1. ordered BeHg$_{0.5}$Zn$_{0.5}$Te$_{1.25}$Se$_{0.75}$ in Cm: MACE-MPA-0+D3(BJ) (machine-learned potential) highest zone-centre vibration of the computed cell 518.4 cm⁻¹, energy of mixing from Be2HgZnTe4 and Be2HgZnSe4 in the P3m1 structure 14.80 meV/atom
2. Ca$_2$LaIr in Pnma: r²SCAN lattice constant a 7.614 Å, lattice constant b 9.729 Å, lattice constant c 6.643 Å, density 5.551 g/cm³, mean distance to the nearest neighbour 2.846 Å, shortest distance between two atoms 2.667 Å